Computed values

[RPBE] a single Pt adatom on Pt(110)-(1×2), with missing rows (remark: the same calculation in r2SCAN+rVV10 missed its lab check on barriers): Ed (hopping, easiest direction) = 0.852 eV, Ea for hopping along the second-fastest diffusion direction = 1.162 eV
[r2SCAN+rVV10] diamond(100)(2×1) + 4.0 H/nm², adsorbed on the bare symmetric-dimer surface, removal of one surface atom as CH2(g), 1.01 nm² supercell (remark: not checked against measurements; an upper bound; its electronic state is in doubt; r2SCAN+rVV10's magnetism here may be an artefact): ΔE_removal at the most favorable site found, with any ligands drawn from the surface = 10.08 eV